With PBEsol, we obtain for YSc₃In₂P₅N in C2/m a near-Fermi-level density of states (DOS, window half-width ≈ 0.4 eV) of 0.200 states/eV per atom.
With r²SCAN, we obtain for a neutral vacant Ta site (VTa) (site 3 of 3) in TiTa₃Nb₂C₃ in Cm (27-site supercell) a near-Fermi-level density of states (DOS, window half-width ≈ 0.4 eV) of 0.503 states/eV per atom.
With LDA, we obtain for ordered Sn₀.₅Ge₀.₅ in F4̄3m a near-Fermi-level density of states (DOS, window half-width ≈ 0.4 eV) of 0.091 states/eV per atom.
Calculations on a neutral Si vacancy (next to 4 Sn) in Sn2GeSi5 in R3m (32-atom cell) with r²SCAN yield a near-Fermi-level density of states (DOS, window half-width ≈ 0.4 eV) of 0.175 states/eV per atom.
Calculations on Cu₂Mn₂AsSb in P4mm with LDA (remark: not the ground state) yield a near-Fermi-level density of states (DOS, window half-width ≈ 0.4 eV) of 0.658 states/eV per atom, a spin polarisation of the electronic states near the Fermi level of -36.61 % and a largest atomic spin magnetic moment of 3.459 Bohr magnetons.
With WC, we obtain for an In atom occupying an Au lattice site (InAu) (next to 6 Ga and 3 Mg) in MgAuGa in P6̄2m (16.7% In doping) a near-Fermi-level density of states (DOS, window half-width ≈ 0.4 eV) of 0.341 states/eV per atom.
With LDA, we obtain for Zr₃Ti₄N₇ in C2/m a near-Fermi-level density of states (DOS, window half-width ≈ 0.4 eV) of 0.402 states/eV per atom.
With vdW-DF, we obtain for a B atom occupying a C lattice site (B_{C}) (site 2 of 3) in Zr₄VC₅ in R3̄m (6.67% B doping) a near-Fermi-level density of states (DOS, window half-width ≈ 0.4 eV) of 0.320 states/eV per atom.
Calculations on a Ga atom occupying a Si lattice site (GaSi) (next to 2 Nb, 5 Si and 3 W) in NbWSi₄ in C2/m (12.5% Ga doping) with RPBE yield a near-Fermi-level density of states (DOS, window half-width ≈ 0.4 eV) of 0.307 states/eV per atom.
With r²SCAN, we obtain for Ti₆Ir₇Al₁₆ in Fm3̄m (remark: doubtful) a near-Fermi-level density of states (DOS, window half-width ≈ 0.4 eV) of 0.427 states/eV per atom.
Calculations on a neutral Al vacancy (site 2 of 4) in Al4HfZrC5 in R3m (33-atom cell) with RPBE (remark: doubtful) yield a near-Fermi-level density of states (DOS, window half-width ≈ 0.4 eV) of 0.286 states/eV per atom.
Calculations on W4MoN5 in Amm2 with LDA yield a near-Fermi-level density of states (DOS, window half-width ≈ 0.4 eV) of 0.536 states/eV per atom.
With LDA, we obtain for LiAg7 in Fm-3m a near-Fermi-level density of states (DOS, window half-width ≈ 0.4 eV) of 0.283 states/eV per atom.
Calculations on TaSiC₂ in P3m1 with RPBE yield a near-Fermi-level density of states (DOS, window half-width ≈ 0.4 eV) of 0.401 states/eV per atom.
With r²SCAN, we obtain for neutral Sc on the Ge site (ScGe) in ScAuGe in P6₃mc (36-site supercell) (remark: doubtful: the average over energy may be far from the value at the Fermi level itself, and can even change the other way) a near-Fermi-level density of states (DOS, window half-width ≈ 0.4 eV) of 0.231 states/eV per atom.
Calculations on La₆In₈GaGe in I4/m with PBEsol yield a near-Fermi-level density of states (DOS, window half-width ≈ 0.4 eV) of 0.627 states/eV per atom and an E_mix (ref. La₃In₄Ge and La₃In₄Ga, both I4/mcm) of -8.534 meV atom⁻¹.
With PBE, we obtain for a P atom occupying a C lattice site (PC) in ordered Si₁.₅Ge₀.₅C in I4̄m2 (1-in-10 replacement) a near-Fermi-level density of states (DOS, window half-width ≈ 0.4 eV) of 0.198 states/eV per atom.
With r²SCAN, we obtain for gamma titanium monoaluminide a near-Fermi-level density of states (DOS, window half-width ≈ 0.4 eV) of 0.792 states/eV per atom.
Calculations on ZrTiRe4 in P63mc with r²SCAN yield a near-Fermi-level density of states (DOS, window half-width ≈ 0.4 eV) of 0.954 states/eV per atom and an E_mix (ref. ZrRe₂ and TiRe₂, both P63/mmc) of 5.033 meV atom⁻¹.
Calculations on Nb₃W₂C₂N₃ in P3m1 with TPSS yield a near-Fermi-level density of states (DOS, window half-width ≈ 0.4 eV) of 0.156 states/eV per atom.
With LDA, we obtain for a neutral Al vacancy (site 1 of 2) in Ni3Al4 in P-1 (35-atom cell) a near-Fermi-level density of states (DOS, window half-width ≈ 0.4 eV) of 0.521 states/eV per atom.
With PBEsol, we obtain for Ruddlesden–Popper Sr₃V₂O₇ (remark: doubtful: the average over energy may be far from the value at the Fermi level itself, and can even change the other way) a near-Fermi-level density of states (DOS, window half-width ≈ 0.4 eV) of 0.302 states/eV per atom.
Calculations on AlNi in P4/mmm with LDA (remark: doubtful) yield a near-Fermi-level density of states (DOS, window half-width ≈ 0.4 eV) of 0.427 states/eV per atom.
With PBE, we obtain for a C atom occupying a B lattice site (CB) (next to 2 B) in CoNiB₂ in Amm2 (12.5% C doping) (remark: doubtful: the average over energy may be far from the value at the Fermi level itself, and can even change the other way) a near-Fermi-level density of states (DOS, window half-width ≈ 0.4 eV) of 0.476 states/eV per atom.
With PBEsol, we obtain for Ag substituting for Mo in Ta2W2Mo in R3m (1 in 7) a near-Fermi-level density of states (DOS, window half-width ≈ 0.4 eV) of 0.583 states/eV per atom.
With PBEsol, we obtain for Ba₅Al₅Pb in P6̄m2 a near-Fermi-level density of states (DOS, window half-width ≈ 0.4 eV) of 0.510 states/eV per atom.
Calculations on neutral N in an interstitial position (Nᵢ) in MnP-type platinum monosilicide (32-site supercell) with r²SCAN yield a near-Fermi-level density of states (DOS, window half-width ≈ 0.4 eV) of 0.199 states/eV per atom.
Calculations on a neutral native W interstitial (Wᵢ) in NbWS₃Se in P3m1 (24-site supercell) with PBE yield a near-Fermi-level density of states (DOS, window half-width ≈ 0.4 eV) of 0.335 states/eV per atom.
Calculations on Pb substituting for In (site 1 of 2) in YIn3N4 in Pmmm (8.33% Pb) with PBE yield a near-Fermi-level density of states (DOS, window half-width ≈ 0.4 eV) of 0.081 states/eV per atom.
Experiment gives Co (phase not stated) an ordered moment of 1.71 μB (for Co, spin moment, 3d plus 4s, neutron diffraction). With PBE, we obtain for dhcp cobalt metal a near-Fermi-level density of states (DOS, window half-width ≈ 0.4 eV) of 1.034 states/eV per atom, a spin polarisation of the electronic states near the Fermi level of -63.96 % and a largest atomic spin magnetic moment of 1.653 Bohr magnetons.
With PBEsol, we obtain for Ta substituting for Hf in Hf2CO in R-3m (1 in 14) a near-Fermi-level density of states (DOS, window half-width ≈ 0.4 eV) of 0.284 states/eV per atom.
Calculations on MgPtO₂ in R3̄m with PBEsol yield a near-Fermi-level density of states (DOS, window half-width ≈ 0.4 eV) of 0.730 states/eV per atom.